Relaxed structures from a DFT study of a Si vacancy near the interface of SiO2 on Si0.75Ge0.25(110) strained to Si

They can include metastable forms and reference structures, such as a clean host or a free molecule. Learned potentials proposed many of the starting structures, and made any amorphous part.

A periodic cell (Ge24H6O73Si127, charge +1, net moment 1 μB), relaxed in r2SCAN:
230
Lattice="10.8886 0 0 0 11.5491 0 -0.1192 0.8476 31.2664" pbc="T T T"
Si 1.495 4.077 0.546
Si 1.479 0.305 0.621
Si 7.913 2.14 0.627
Si 7.942 6.06 0.636
Si 1.451 7.883 0.647
Si 2.847 6.019 0.678
Si 2.71 9.864 0.707
Si 6.611 0.194 0.844
Si 2.887 2.183 0.776
Si 6.66 4.113 0.83
Si 8.055 9.914 0.806
Si 6.687 8.017 0.855
Si 9.476 2.176 2.449
Si -0.004 4.095 2.45
Si 10.871 0.275 2.507
Si 9.476 6.003 2.466
Ge -0.002 7.927 2.566
Si 9.518 9.897 2.626
Si 4.008 6.026 2.718
Si 3.963 9.886 2.703
Si 5.333 0.22 2.783
Si 4.024 2.153 2.796
Ge 5.38 4.097 2.806
Ge 5.371 7.973 2.815
Si 8.144 2.162 4.455
Si 1.256 4.132 4.484
Si 8.182 6.018 4.496
Si 1.191 0.237 4.557
Si 6.773 0.255 4.618
Ge 2.579 2.164 4.65
Si 6.843 4.1 4.646
Si 2.637 6.016 4.606
Si 1.276 7.919 4.611
Ge 2.618 9.877 4.648
Ge 8.171 9.861 4.615
Si 6.799 7.916 4.696
Si 10.793 0.188 6.537
Ge 9.434 2.147 6.48
Si 5.45 4.111 6.531
Ge 10.84 4.125 6.486
Si 4.058 6.008 6.51
Si 9.47 6.068 6.474
Si 5.441 0.227 6.555
Ge 4.057 2.177 6.582
Si -0.025 7.933 6.569
Si 5.399 7.932 6.598
Si 9.456 9.82 6.627
Si 4.06 9.871 6.571
Ge 8.099 6.049 8.438
Ge 1.317 0.238 8.471
Si 6.776 0.232 8.485
Si 2.68 2.184 8.515
Si 8.107 2.159 8.483
Si 1.323 4.081 8.467
Si 6.746 4.102 8.47
Ge 2.749 5.98 8.517
Si 1.357 7.95 8.503
Si 2.723 9.845 8.511
Si 6.588 7.889 8.633
Si 8.052 9.801 8.552
Si 3.991 2.187 10.448
Si 9.492 2.208 10.388
Si 0.008 4.101 10.4
Ge 5.41 4.093 10.434
Ge 9.54 6.065 10.398
Si 0.02 8.017 10.433
Si 9.489 9.891 10.414
Ge 5.42 11.772 10.443
Si 10.834 11.813 10.435
Si 3.994 9.825 10.494
Si 5.189 7.784 10.651
Ge 2.979 6.241 12.116
Si 1.478 4.241 12.24
Si 8.122 2.208 12.289
Si 2.693 2.232 12.386
Si 6.757 4.142 12.402
Ge 8.144 6.073 12.388
Si 1.365 8.053 12.366
Ge 8.142 9.889 12.378
Si 2.697 9.967 12.438
Si 6.775 11.848 12.402
Si 1.326 11.867 12.354
Si 6.704 7.98 12.462
Ge 9.563 2.306 14.196
Si 0.109 4.237 14.215
Si 4.07 2.203 14.296
Si 5.438 4.104 14.337
Ge 4.138 6.116 14.289
Si 9.56 6.096 14.295
Si 0.025 7.994 14.326
Si 9.509 9.881 14.348
Ge 0.009 11.819 14.334
Si 5.433 11.856 14.328
Si 5.456 8.072 14.447
Si 4.044 9.954 14.401
Si 1.478 4.134 16.128
Ge 8.258 2.253 16.239
Si 2.743 6.069 16.223
Ge 8.114 6.086 16.194
Si 6.813 11.873 16.23
Si 2.791 2.198 16.253
Si 6.771 4.128 16.261
Si 8.125 9.94 16.254
Si 1.352 11.887 16.328
Ge 1.325 8.007 16.356
Si 6.736 8.056 16.417
Si 2.718 9.963 16.379
Si 0.213 4.225 18.057
Si 9.543 5.97 18.057
Si 4.142 2.209 18.198
Si 9.691 2.361 18.176
Si 5.466 4.144 18.227
Si 4.058 6.025 18.171
Si 10.691 8.001 18.249
Si 9.438 9.998 18.179
Si 5.499 11.834 18.191
Si -0.015 11.844 18.273
Si 5.311 7.978 18.373
Si 4.031 10.018 18.374
H 3.224 2.185 19.376
O 8.633 2.791 19.364
O 8.618 5.539 19.356
O 1.079 4.355 19.467
O 3.111 6.02 19.515
O 6.469 11.763 19.519
O 6.399 4.149 19.591
O 8.536 10.114 19.556
O 0.894 11.618 19.625
O 6.093 7.687 19.809
O 3.177 10.335 19.757
Si 7.979 4.164 19.939
Si 1.943 5.359 20.412
Si 0.318 7.949 20.531
Si 7.44 10.88 20.464
Si 1.815 10.684 20.585
O 1.04 6.564 20.996
O 1.135 9.274 20.978
H 9.885 7.995 21.185
Si 6.108 8.214 21.338
O 6.645 9.741 21.293
O 8.292 4.153 21.495
O 8.105 11.907 21.514
O 2.552 4.534 21.643
O 4.627 8.246 22.006
O 1.992 11.486 21.961
O 6.991 7.239 22.301
O 3.127 2.125 22.584
O 4.984 4.006 22.575
Si 3.389 3.713 22.731
Si 7.724 0.851 23.01
O 6.633 2.034 23.002
Si 8.747 4.622 22.956
O 9.195 6.187 23.021
Si 2.116 1.006 23.168
O 9.993 3.742 23.455
Si 8.104 7.295 23.498
O 0.739 1.717 23.639
Si 6.106 3.43 23.608
Si 4.444 8.36 23.616
O 8.421 8.887 23.675
O 9.062 1.292 23.769
O 7.393 4.389 23.835
O 7.036 11.186 23.791
O 3.199 9.296 23.99
Si 10.237 2.31 24.179
O 4.123 6.881 24.218
O 2.953 4.082 24.256
O 5.82 8.951 24.252
Si 7.231 9.734 24.425
O 2.712 11.801 24.476
O 0.788 10.123 24.834
H 0.353 9.268 24.866
O 5.35 3.279 25.044
Si 2.389 10.292 24.982
O 7.821 6.863 25.056
Si 3.902 3.812 25.554
Si 3.61 6.705 25.75
O 10.138 2.549 25.787
O 2.003 6.954 25.849
O 7.585 9.943 25.989
O 10.286 7.168 26.126
O 9.07 4.892 26.338
O 4.011 5.242 26.314
Si 8.808 6.487 26.288
H 6.653 0.721 26.516
O 3.25 2.697 26.51
O 2.86 10.035 26.517
O 4.363 7.853 26.591
Si 0.804 7.04 26.927
Si 9.463 3.447 26.952
Si 6.757 10.901 27.018
O 5.301 10.274 27.223
Si 4.059 9.277 27.296
O 8.126 2.803 27.618
O 8.133 7.044 27.645
O 1.365 1.315 27.793
Si 2.642 2.289 27.937
O 0.868 5.773 27.903
O 1.014 8.319 27.881
O 10.469 3.589 28.217
O 7.47 10.886 28.471
O 9.858 12.034 28.566
O 2.172 3.635 28.716
O 9.681 9.431 28.715
O 3.732 1.489 28.834
Si 0.788 4.466 28.823
O 7.377 4.951 28.938
O 3.832 8.877 28.857
Si 7.45 3.352 28.985
Si 7.418 6.551 28.998
Si 0.534 12.13 28.964
O 5.927 2.837 29.082
O 5.91 7.146 29.091
Si 0.357 9.187 29.055
O 1.109 10.621 29.141
Si 8.93 10.813 29.105
Si 4.792 2.057 29.91
Si 4.746 7.979 29.853
O 8.301 2.899 30.307
O 8.302 6.983 30.304
O 0.656 1.336 30.398
O 0.542 4.856 30.377
O 0.477 8.503 30.517
O 3.768 6.96 30.656
O 8.862 10.889 30.718
O 5.501 0.89 30.779
H 3.55 10.733 30.847
O 3.989 3.035 30.924
O 5.48 8.985 30.886
H 5.564 5.013 30.984

A periodic cell (Ge24H6O73Si127, charge +2), relaxed in r2SCAN:
230
Lattice="10.8886 0 0 0 11.5491 0 -0.1192 0.8476 31.2664" pbc="T T T"
Si 1.511 4.096 0.538
Si 1.493 0.327 0.605
Si 7.929 2.161 0.623
Si 7.959 6.081 0.625
Si 1.468 7.905 0.64
Si 2.861 6.039 0.683
Si 2.726 9.887 0.693
Si 6.63 0.215 0.843
Si 2.905 2.202 0.765
Si 6.678 4.135 0.824
Si 6.703 8.04 0.837
Si 8.073 9.936 0.796
Si 9.493 2.204 2.448
Si 0.015 4.121 2.447
Si 0.001 0.304 2.496
Si 9.493 6.026 2.46
Ge 0.014 7.949 2.559
Si 9.54 9.925 2.614
Si 4.025 6.051 2.731
Si 3.98 9.914 2.69
Si 5.354 0.247 2.783
Si 4.044 2.18 2.786
Ge 5.399 4.123 2.801
Ge 5.386 8 2.795
Si 1.213 0.277 4.541
Si 8.164 2.199 4.457
Si 1.277 4.161 4.486
Si 8.197 6.042 4.485
Si 6.792 0.289 4.618
Ge 2.603 2.196 4.639
Si 6.852 4.13 4.648
Si 2.647 6.049 4.622
Si 1.292 7.953 4.606
Ge 2.63 9.911 4.632
Ge 8.191 9.892 4.597
Si 6.82 7.946 4.667
Si 10.822 0.24 6.52
Si 5.449 0.259 6.546
Ge 9.444 2.185 6.491
Si 5.463 4.134 6.541
Ge 10.862 4.162 6.488
Si 4.094 6.045 6.534
Si 9.485 6.092 6.467
Ge 4.062 2.208 6.582
Si -0.02 7.961 6.551
Si 5.421 7.98 6.56
Si 4.069 9.907 6.552
Si 9.496 9.876 6.595
Ge 8.121 6.057 8.427
Ge 1.317 0.274 8.471
Si 6.771 0.264 8.478
Si 2.697 2.208 8.522
Si 8.094 2.192 8.487
Si 1.328 4.093 8.509
Si 6.729 4.136 8.496
Ge 2.683 6.049 8.481
Si 1.334 8.019 8.513
Si 6.699 7.963 8.527
Si 2.727 9.891 8.489
Si 8.111 9.878 8.514
Si 9.469 2.19 10.392
Si -0.03 4.081 10.415
Ge 9.532 6.062 10.401
Si -0.005 8.021 10.438
Si 9.485 9.903 10.415
Ge 5.424 11.812 10.445
Si 10.836 11.814 10.438
Si 3.983 2.221 10.468
Ge 5.379 4.159 10.473
Si 5.402 7.993 10.506
Si 3.981 9.857 10.476
Ge 2.772 6.073 12.23
Si 8.11 2.188 12.303
Si 1.362 4.119 12.305
Si 2.675 2.179 12.406
Si 6.753 4.119 12.42
Ge 8.142 6.045 12.391
Si 1.341 8.021 12.362
Si 2.697 9.918 12.438
Ge 8.136 9.888 12.377
Si 1.319 11.815 12.361
Si 6.757 11.834 12.415
Si 6.716 7.954 12.46
Ge 9.52 2.247 14.232
Si 4.051 2.173 14.314
Si 0.04 4.177 14.282
Ge 4.124 6.067 14.283
Si 9.537 6.066 14.312
Si 0.007 7.959 14.337
Ge -0.003 11.783 14.344
Si 5.415 11.828 14.339
Si 5.429 4.066 14.351
Si 5.424 8.04 14.421
Si 9.491 9.85 14.361
Si 4.027 9.927 14.405
Si 1.462 4.099 16.154
Si 2.723 6.036 16.226
Ge 8.09 6.056 16.206
Si 6.782 11.831 16.246
Si 2.776 2.164 16.272
Ge 8.222 2.208 16.269
Si 6.751 4.095 16.282
Si 8.098 9.899 16.259
Si 1.337 11.853 16.341
Ge 1.309 7.977 16.364
Si 6.702 8.017 16.405
Si 2.704 9.931 16.385
Si 0.195 4.195 18.083
Si 9.528 5.945 18.068
Si 4.122 2.177 18.22
Si 9.67 2.329 18.195
Si 5.444 4.114 18.25
Si 4.039 5.997 18.181
Si 9.418 9.963 18.184
Si 5.478 11.801 18.21
Si 10.68 7.973 18.264
Si -0.036 11.811 18.282
Si 5.291 7.951 18.381
Si 4.011 9.987 18.388
H 3.2 2.149 19.394
O 8.614 2.768 19.377
O 8.594 5.515 19.356
O 1.051 4.325 19.494
O 3.065 6.005 19.501
O 6.462 11.74 19.522
O 6.382 4.124 19.606
O 8.523 10.089 19.56
O 0.868 11.579 19.631
O 6.091 7.671 19.805
O 3.147 10.298 19.76
Si 7.963 4.142 19.955
Si 1.923 5.336 20.428
Si 7.434 10.861 20.474
Si 0.3 7.926 20.553
Si 1.794 10.658 20.6
O 1.017 6.539 21.013
O 1.113 9.251 21.002
H 9.857 7.973 21.182
Si 6.105 8.194 21.34
O 6.636 9.723 21.296
O 8.288 4.14 21.505
O 8.104 11.894 21.512
O 2.563 4.521 21.645
O 4.622 8.221 22.001
O 1.986 11.476 21.96
O 6.995 7.221 22.296
O 3.134 2.112 22.579
O 4.994 3.995 22.578
Si 3.4 3.699 22.736
Si 7.731 0.843 23.012
O 6.642 2.027 23.004
Si 8.754 4.613 22.964
O 9.201 6.178 23.018
Si 2.123 0.997 23.17
O 10.004 3.734 23.453
Si 8.108 7.285 23.495
O 0.75 1.711 23.643
Si 6.116 3.422 23.614
Si 4.444 8.347 23.613
O 8.421 8.879 23.665
O 9.074 1.284 23.762
O 7.403 4.38 23.845
O 7.043 11.178 23.79
O 3.198 9.284 23.983
Si 10.246 2.303 24.179
O 4.131 6.87 24.22
O 5.822 8.943 24.239
O 2.962 4.068 24.259
Si 7.233 9.724 24.42
O 2.722 11.789 24.473
O 0.791 10.117 24.832
H 0.355 9.263 24.857
O 5.36 3.272 25.049
Si 2.392 10.28 24.977
O 7.829 6.858 25.054
Si 3.913 3.807 25.557
O 10.146 2.544 25.786
Si 3.622 6.701 25.753
O 2.017 6.959 25.853
O 7.582 9.929 25.986
O 10.298 7.172 26.123
O 9.087 4.894 26.338
O 4.018 5.237 26.318
Si 8.821 6.488 26.283
O 3.265 2.694 26.517
O 2.864 10.023 26.513
H 6.659 12.265 26.502
O 4.381 7.848 26.592
Si 9.477 3.447 26.949
Si 0.815 7.043 26.926
Si 6.76 10.898 27.01
O 5.303 10.276 27.229
Si 4.066 9.272 27.292
O 8.138 2.809 27.618
O 8.147 7.047 27.641
O 1.379 1.315 27.791
Si 2.654 2.291 27.941
O 0.88 5.773 27.899
O 1.021 8.317 27.889
O 10.481 3.588 28.218
O 7.478 10.892 28.463
O 9.867 12.04 28.554
O 2.182 3.634 28.726
O 9.687 9.435 28.718
O 3.741 1.494 28.848
Si 0.798 4.468 28.82
O 3.835 8.873 28.856
Si 7.466 3.36 28.982
O 7.394 4.96 28.95
Si 7.434 6.559 28.992
Si 0.542 12.134 28.956
O 5.944 2.844 29.084
O 5.926 7.151 29.096
Si 0.364 9.191 29.055
O 1.115 10.627 29.148
Si 8.937 10.821 29.093
Si 4.763 7.99 29.849
Si 4.808 2.069 29.91
O 8.318 2.91 30.309
O 8.321 6.998 30.299
O 0.66 1.347 30.391
O 0.554 4.867 30.377
O 0.486 8.513 30.523
O 3.799 6.976 30.68
O 8.873 10.91 30.708
O 5.514 0.905 30.789
H 3.57 10.752 30.836
O 4.014 3.055 30.926
O 5.501 9.009 30.87
H 5.573 5.034 30.987

A periodic cell (Ge24H6O73Si127), relaxed in r2SCAN:
230
Lattice="10.8886 0 0 0 11.5491 0 -0.1192 0.8476 31.2664" pbc="T T T"
Si 1.495 0.274 0.638
Si 7.931 2.108 0.63
Si 1.509 4.05 0.557
Si 7.959 6.03 0.644
Si 2.861 5.992 0.692
Si 1.465 7.855 0.671
Si 2.728 9.834 0.726
Si 6.625 0.163 0.848
Si 2.902 2.152 0.787
Si 6.676 4.081 0.828
Si 8.069 9.882 0.823
Si 6.703 7.985 0.871
Si -0.001 0.234 2.519
Si 9.495 2.135 2.452
Si 0.01 4.059 2.456
Si 9.492 5.969 2.475
Ge 0.017 7.891 2.593
Si 9.532 9.857 2.646
Si 4.024 5.989 2.729
Si 3.982 9.847 2.721
Si 5.357 0.179 2.795
Si 4.044 2.113 2.805
Ge 5.398 4.061 2.801
Ge 5.39 7.936 2.83
Si 8.165 2.116 4.458
Si 1.269 4.093 4.489
Si 8.204 5.982 4.509
Si 1.206 0.192 4.571
Si 6.799 0.206 4.634
Si 6.871 4.055 4.629
Si 2.657 5.971 4.621
Si 1.297 7.873 4.642
Ge 8.201 9.804 4.648
Ge 2.593 2.122 4.656
Si 6.811 7.87 4.718
Ge 2.636 9.837 4.666
Ge 9.448 2.109 6.486
Si 5.481 4.071 6.502
Ge 10.858 4.086 6.493
Si 4.069 5.946 6.528
Si 9.49 6.032 6.493
Si 10.791 11.691 6.538
Si 5.456 0.191 6.566
Ge 4.071 2.143 6.589
Si 0.048 7.859 6.639
Si 5.402 7.882 6.617
Si 4.076 9.832 6.592
Si 9.494 9.748 6.667
Ge 8.088 6.018 8.442
Si 2.663 2.119 8.509
Si 8.113 2.148 8.476
Si 1.354 4.047 8.455
Si 6.736 4.06 8.461
Si 2.733 9.799 8.534
Ge 1.308 11.728 8.469
Si 6.798 11.755 8.493
Si 1.482 7.822 8.579
Si 8.052 9.761 8.573
Ge 2.961 5.799 8.664
Si 6.572 7.851 8.665
Ge 5.16 4.277 10.242
Si 4 2.198 10.415
Si 9.498 2.225 10.385
Si 0.033 4.117 10.392
Ge 9.542 6.066 10.397
Si 0.053 8.001 10.444
Si 9.511 9.876 10.419
Ge 5.419 11.807 10.436
Si 10.825 11.819 10.435
Si 3.991 9.889 10.516
Ge 5.087 7.764 10.754
Si 8.056 2.305 12.239
Si 1.528 4.335 12.223
Si 2.975 6.345 12.182
Si 6.627 4.225 12.256
Si 6.783 0.345 12.386
Si 1.316 0.372 12.355
Si 2.694 2.284 12.355
Ge 8.107 6.095 12.367
Si 1.375 8.075 12.397
Ge 8.151 9.935 12.38
Si 2.677 10.023 12.445
Si 6.722 8.036 12.504
Ge 9.526 2.38 14.148
Si 0.113 4.288 14.181
Si 4.064 2.246 14.271
Si 5.414 4.161 14.271
Si 9.541 6.128 14.274
Ge 4.106 6.17 14.292
Si -0.002 8.038 14.327
Ge -0.024 11.891 14.318
Si 5.432 11.902 14.313
Si 9.505 9.932 14.351
Si 4.041 10 14.397
Si 5.451 8.114 14.466
Si 1.465 4.173 16.11
Si 2.784 2.24 16.23
Ge 8.246 2.309 16.211
Si 6.747 4.175 16.207
Si 2.726 6.111 16.23
Ge 8.102 6.123 16.182
Si 6.806 11.921 16.221
Si 8.114 9.986 16.25
Si 1.334 11.938 16.309
Ge 1.308 8.045 16.351
Si 6.731 8.098 16.428
Si 2.699 10.008 16.366
Si 0.206 4.258 18.039
Si 9.532 5.999 18.045
Si 4.133 2.247 18.176
Si 9.681 2.397 18.153
Si 5.454 4.181 18.183
Si 4.046 6.057 18.167
Si 10.673 8.034 18.24
Si 9.429 10.036 18.171
Si 5.488 11.871 18.179
Si -0.021 11.882 18.259
Si 5.301 8.011 18.368
Si 4.019 10.054 18.356
H 3.219 2.236 19.359
O 8.632 2.817 19.358
O 8.625 5.567 19.36
O 6.396 4.182 19.546
O 1.078 4.389 19.45
O 3.133 6.032 19.539
O 6.446 11.786 19.521
O 8.528 10.149 19.554
O 0.884 11.655 19.619
O 3.171 10.369 19.749
O 6.076 7.713 19.812
Si 7.968 4.19 19.917
Si 1.94 5.382 20.405
Si 0.308 7.973 20.515
Si 7.425 10.905 20.456
Si 1.804 10.711 20.567
O 1.04 6.592 20.986
O 1.125 9.301 20.961
H 9.887 8.015 21.192
Si 6.101 8.237 21.336
O 6.642 9.763 21.296
O 8.246 4.172 21.484
O 8.087 11.929 21.515
O 2.522 4.545 21.65
O 4.625 8.269 22.018
O 1.982 11.497 21.957
O 6.984 7.259 22.303
O 3.115 2.135 22.593
O 4.965 4.018 22.575
Si 3.368 3.726 22.73
Si 8.723 4.629 22.94
Si 7.707 0.86 23.012
O 6.614 2.041 23.011
O 9.183 6.19 23.013
Si 2.103 1.011 23.166
O 9.967 3.741 23.434
Si 8.101 7.304 23.495
O 0.723 1.722 23.63
Si 6.088 3.441 23.606
Si 4.447 8.369 23.626
O 8.422 8.896 23.676
O 9.045 1.296 23.777
O 7.376 4.4 23.833
O 7.025 11.192 23.794
O 3.204 9.306 24.009
Si 10.222 2.317 24.169
O 4.124 6.888 24.221
O 2.937 4.091 24.26
O 5.823 8.953 24.269
Si 7.233 9.742 24.429
O 2.692 11.807 24.479
H 0.366 9.252 24.898
O 0.788 10.113 24.858
O 5.336 3.288 25.043
Si 2.389 10.298 24.998
O 7.829 6.87 25.055
Si 3.887 3.813 25.555
O 10.142 2.56 25.777
Si 3.606 6.708 25.751
O 2 6.958 25.845
O 7.599 9.951 25.99
O 10.289 7.165 26.14
O 9.07 4.891 26.34
O 4 5.243 26.317
Si 8.808 6.486 26.292
H 6.666 0.72 26.545
O 3.242 2.692 26.508
O 2.87 10.046 26.532
O 4.359 7.853 26.595
Si 0.81 7.029 26.936
Si 9.468 3.446 26.952
Si 6.771 10.894 27.033
O 5.314 10.265 27.225
Si 4.066 9.276 27.309
O 8.136 2.791 27.615
O 8.129 7.036 27.648
O 1.373 1.296 27.802
Si 2.65 2.272 27.941
O 0.886 5.75 27.894
O 1.03 8.297 27.9
O 10.477 3.582 28.215
O 7.486 10.862 28.483
O 9.87 12.011 28.579
O 2.181 3.616 28.721
O 9.697 9.408 28.724
O 3.75 1.472 28.825
Si 0.799 4.451 28.828
O 7.388 4.933 28.928
O 3.849 8.871 28.867
Si 7.461 3.333 28.988
Si 7.421 6.533 29.003
Si 0.548 12.108 28.977
O 5.938 2.816 29.08
O 5.912 7.124 29.093
Si 0.372 9.166 29.075
O 1.125 10.6 29.146
Si 8.945 10.789 29.122
Si 4.806 2.033 29.913
Si 4.754 7.96 29.864
O 8.314 2.876 30.303
O 8.31 6.959 30.305
O 0.674 1.311 30.409
O 0.558 4.841 30.38
O 0.489 8.486 30.535
O 3.77 6.941 30.655
O 8.879 10.858 30.732
O 5.517 0.865 30.776
O 3.996 3.006 30.921
O 5.497 8.957 30.897
H 3.562 10.699 30.86
H 5.594 4.981 30.969

A periodic cell (Ge24H6O73Si127, charge +2), relaxed in HSE06:
230
Lattice="10.8886 0 0 0 11.5491 0 -0.1192 0.8476 31.2664" pbc="T T T"
Si 1.514 4.094 0.547
Si 1.5 0.325 0.63
Si 7.929 2.168 0.645
Si 7.956 6.083 0.634
Si 2.86 6.04 0.69
Si 1.47 7.906 0.654
Si 2.728 9.886 0.717
Si 2.905 2.203 0.783
Si 6.678 4.139 0.842
Si 6.701 8.04 0.846
Si 8.061 9.94 0.802
Si 6.626 0.224 0.86
Si -0.003 0.306 2.508
Si 9.494 2.207 2.464
Si 0.013 4.125 2.452
Si 9.49 6.026 2.466
Ge 0.01 7.951 2.568
Si 9.538 9.928 2.615
Si 4.023 6.051 2.738
Si 3.981 9.916 2.708
Si 5.352 0.249 2.798
Si 4.048 2.18 2.799
Ge 5.399 4.127 2.818
Ge 5.383 8.001 2.805
Si 1.207 0.277 4.549
Si 8.163 2.2 4.465
Si 1.276 4.163 4.487
Si 8.2 6.044 4.49
Si 6.794 0.29 4.625
Ge 2.597 2.197 4.643
Si 2.644 6.051 4.625
Si 1.291 7.952 4.614
Ge 2.626 9.914 4.643
Ge 8.193 9.895 4.601
Si 6.86 4.132 4.657
Si 6.824 7.945 4.672
Si 10.818 0.242 6.523
Ge 9.439 2.186 6.499
Si 5.465 4.133 6.542
Ge 10.861 4.165 6.489
Si 4.107 6.045 6.523
Si 9.487 6.096 6.467
Si 5.452 0.26 6.55
Ge 4.064 2.207 6.581
Si -0.017 7.963 6.557
Si 5.423 7.986 6.561
Si 4.072 9.909 6.555
Si 9.499 9.875 6.599
Ge 2.662 6.039 8.441
Ge 8.121 6.063 8.424
Ge 1.316 0.27 8.47
Si 6.773 0.266 8.478
Si 2.697 2.203 8.52
Si 8.086 2.199 8.491
Si 1.321 4.075 8.511
Si 6.725 4.145 8.495
Si 1.337 8.027 8.517
Si 6.705 7.971 8.522
Si 2.733 9.892 8.489
Si 8.114 9.884 8.512
Si 9.465 2.189 10.39
Si -0.035 4.079 10.414
Ge 9.536 6.064 10.396
Si -0.003 8.027 10.435
Si 9.487 9.905 10.411
Ge 5.426 11.815 10.444
Si 10.833 11.817 10.436
Si 3.969 2.216 10.468
Ge 5.37 4.154 10.473
Si 5.426 8.027 10.507
Si 3.975 9.863 10.477
Si 8.103 2.197 12.293
Si 1.356 4.105 12.301
Ge 2.76 6.064 12.251
Si 2.671 2.172 12.404
Si 6.749 4.13 12.42
Ge 8.146 6.051 12.386
Si 1.343 8.025 12.354
Si 2.698 9.92 12.437
Ge 8.14 9.896 12.373
Si 1.316 11.81 12.355
Si 6.758 11.839 12.414
Si 6.721 7.96 12.466
Ge 9.519 2.251 14.218
Si 4.051 2.171 14.304
Si 5.427 4.062 14.345
Si 0.042 4.181 14.277
Ge 4.134 6.069 14.286
Si 9.543 6.07 14.303
Si 0.012 7.961 14.328
Ge -0.005 11.786 14.336
Si 5.415 11.829 14.333
Si 5.425 8.05 14.42
Si 9.494 9.847 14.355
Si 4.026 9.931 14.4
Si 1.467 4.099 16.143
Si 2.723 6.039 16.222
Ge 8.087 6.061 16.19
Si 8.097 9.902 16.25
Si 6.782 11.83 16.237
Si 2.779 2.166 16.259
Ge 8.222 2.208 16.255
Si 6.755 4.095 16.265
Si 1.341 11.857 16.327
Ge 1.308 7.979 16.358
Si 6.7 8.023 16.403
Si 2.703 9.934 16.376
Si 9.527 5.944 18.049
Si 0.198 4.201 18.068
Si 4.13 2.178 18.199
Si 9.679 2.334 18.175
Si 5.453 4.11 18.23
Si 4.047 5.99 18.172
Si 9.418 9.973 18.171
Si 5.476 11.799 18.198
Si 10.667 7.976 18.251
Si -0.032 11.817 18.264
Si 5.283 7.953 18.378
Si 4.006 9.991 18.377
O 8.593 5.507 19.329
H 3.206 2.159 19.369
O 8.626 2.766 19.358
O 1.049 4.332 19.478
O 3.082 5.976 19.493
O 8.529 10.113 19.546
O 6.454 11.733 19.51
O 6.392 4.111 19.581
O 0.871 11.592 19.609
O 3.143 10.313 19.743
O 6.076 7.677 19.802
Si 7.969 4.136 19.933
Si 1.925 5.334 20.415
Si 0.304 7.929 20.534
Si 7.432 10.867 20.463
Si 1.788 10.668 20.581
O 1.035 6.55 20.984
O 1.111 9.259 20.966
H 9.87 7.968 21.179
Si 6.108 8.197 21.336
O 6.646 9.72 21.277
O 8.3 4.138 21.48
O 8.089 11.9 21.505
O 2.542 4.522 21.643
O 1.96 11.476 21.948
O 4.632 8.229 22.005
O 6.998 7.228 22.291
O 3.089 2.11 22.564
O 4.966 3.97 22.564
Si 3.373 3.69 22.729
Si 8.735 4.608 22.946
Si 7.714 0.835 23.008
O 6.628 2.017 23.006
O 9.188 6.169 23.008
Si 2.089 0.992 23.16
O 9.969 3.721 23.455
Si 8.106 7.279 23.495
O 0.716 1.699 23.638
Si 6.094 3.414 23.599
Si 4.45 8.351 23.614
O 8.424 8.87 23.666
O 9.05 1.271 23.77
O 7.371 4.386 23.805
O 7.029 11.162 23.772
O 3.22 9.305 23.98
Si 10.218 2.294 24.181
O 4.109 6.882 24.218
O 5.834 8.923 24.243
O 2.95 4.058 24.254
Si 7.236 9.717 24.415
O 2.7 11.794 24.46
O 0.806 10.095 24.837
H 0.383 9.237 24.856
O 5.349 3.274 25.037
Si 2.402 10.285 24.976
O 7.841 6.851 25.053
Si 3.904 3.806 25.548
O 10.123 2.541 25.787
Si 3.61 6.704 25.751
O 2.008 6.959 25.867
O 7.591 9.94 25.972
O 10.296 7.156 26.146
O 9.072 4.887 26.345
O 4.011 5.238 26.299
Si 8.817 6.48 26.292
O 3.263 2.699 26.518
O 2.889 10.033 26.506
H 6.646 12.265 26.49
O 4.373 7.844 26.59
Si 0.813 7.046 26.945
Si 9.474 3.448 26.957
Si 6.769 10.901 27
O 5.324 10.26 27.231
Si 4.079 9.27 27.29
O 8.148 2.812 27.649
O 8.136 7.037 27.646
O 1.396 1.315 27.818
Si 2.665 2.299 27.947
O 0.892 5.79 27.93
O 1.014 8.327 27.896
O 10.496 3.602 28.206
O 7.5 10.907 28.443
O 9.887 12.042 28.578
O 2.189 3.643 28.722
O 9.694 9.444 28.74
O 3.762 1.516 28.847
Si 0.808 4.473 28.827
O 3.85 8.871 28.853
Si 7.478 3.366 29.01
O 7.397 4.962 28.971
Si 7.432 6.558 29.004
Si 0.559 12.133 28.979
O 5.959 2.852 29.117
O 5.926 7.145 29.11
Si 0.369 9.197 29.07
Si 8.944 10.83 29.1
O 1.126 10.626 29.165
Si 4.812 2.081 29.927
Si 4.765 7.99 29.855
O 8.326 2.926 30.338
O 8.315 6.998 30.31
O 0.675 1.337 30.415
O 0.565 4.854 30.386
O 0.495 8.521 30.535
O 3.795 6.987 30.69
O 8.845 10.917 30.71
O 5.507 0.919 30.813
O 4.005 3.058 30.938
O 5.504 9.004 30.878
H 3.575 10.751 30.865
H 5.569 5.032 31.008
